{"compound": "gaseous Mg(nPr)2", "method": "PBE0-D3(BJ)", "Mg-L bond length (L bound through C) [Å]": 2.107, "IAO net atomic charge on the central magnesium atom [e]": 1.34, "central-atom Mg charge from Bader charge analysis [e]": 1.53}
{"compound": "N2O adsorbate on Si(111) with a complete Si–H termination layer", "system": "molecular adsorbate, areal density 0.87 nm⁻²", "method": "HSE06-D3//r2SCAN+rVV10", "remark": "not checked against measurements; at best metastable, as a reacted form is lower in r2SCAN+rVV10", "adsorption energy, negative when adsorption is favourable [eV]": -0.16}
{"compound": "the gas-phase reaction B(OEt)3 + H2S → B(OEt)2(SH) + EtOH", "method": "r2SCAN-D4//PBE0-D3(BJ)", "remark": "not checked against measurements; the barrier from the reactants' complex may be much higher", "enthalpy of activation at 298 K (one step, relative to separated reactants) [kJ/mol]": 98.9}
{"compound": "solid Al(C2H6Te)Cl3 (C2H6Te has SMILES C[Te]C)", "system": "molecular crystal, space group Pbcm, 4 formula units per primitive cell", "method": "r2SCAN-D4//rev-vdW-DF2", "remark": "the same calculation in rev-vdW-DF2 missed its lab check on differences between like compounds", "static sublimation energy without vibrational contributions [kJ/mol]": 95.9, "enthalpy of sublimation at 298 K [kJ/mol]": 90.3, "D4 dispersion contribution to the static sublimation energy [kJ/mol]": 42.8}